Computed values

r2SCAN+U gives alpha-Ni2P2O7 [P21/c] a net spin moment of 0.1 μB per atom.